When the (221) CaNi4P2 surface in P42/mnm (treated as non-magnetic) is calculated with r2SCAN meta-GGA, the specific surface energy is 1.43 J/m2. When the (411) B4CY2 surface in Pbam is calculated with r2SCAN meta-GGA, the E_vac − EF is 3.10 eV. We ran Boltzmann equation in r2SCAN+U, with Bi's mass set to 54.5 on Bi2NiO6 in P42/mnm (temperature: 300, grain: 20, mass of: Bi, mass: 54.5) and found that its mean phonon Γ/ω at 300 K (r2SCAN+U BTE, atomic mass of one species altered) is 1.23 %, its interband tunnelling share of the lattice thermal conductivity at 300 K (Boltzmann equation, r²SCAN+U, modified mass for one element) is 3.57 %, its four-phonon scattering fraction for heat-carrying phonons at 300 K (BTE, r2SCAN+U, one element's mass changed) is 14.6 % and its phonon MFP at 50% κL accumulation at 300 K from the r2SCAN+U BTE with the atomic mass of one element modified is 32.7 nm. When CaCoSi2 in P21/m is calculated with r2SCAN meta-GGA, the net magnetic moment μ is 0.00 μ_B/atom. When the (110) Mo3Si4 surface in I4/mmm is calculated with r2SCAN meta-GGA, the E_vac − EF is 4.33 eV. We ran Boltzmann equation in the hybrid HSE06 on Zn3Hf2O7 in Cmc21 (temperature: 300) and found that its average lattice thermal conductivity at 300 K from the Boltzmann transport equation (HSE06) is 3.52 W/(m·K), its lattice thermal conductivity along the least conductive direction at 300 K (BTE, HSE06) is 3.36 W/(m·K), its κL anisotropy (max/min) at 300 K from the HSE06 phonon BTE is 1.08, its average fractional linewidth Γ/ω at T = 300 K from the HSE06 phonon BTE is 3.04 % and its fractional contribution of the wave-like channel to κph at T = 300 K (BTE, HSE06 force constants) is 16.50 %. We ran r2SCAN meta-GGA on the (111) LuO6TaTi surface in P21/c and found that its specific surface energy is 1.30 J/m2. We ran r2SCAN meta-GGA on Ba2MgTe3 in Pnma and found that its crystal density is 4.97 g/cm³, its E_compound − E_competing phases is 6 meV per atom and its cohesive energy is 3.86 eV per atom. When BaBi2Mg in I4/mmm is calculated with r2SCAN+rVV10, the enthalpy of formation is -0.82 eV per atom. We ran perturbation theory (r2SCAN) on As4Ga4HgSe in R3m and found that its ε∞ (AMSET input) is 11.8. When BaP2 in P21/c is calculated with r2SCAN+rVV10, the average volume per atom is 26.6 Å^3/atom. We ran r2SCAN meta-GGA on the (100) Al2HfZn surface in P4/mmm and found that its specific surface energy is 1.82 J/m2.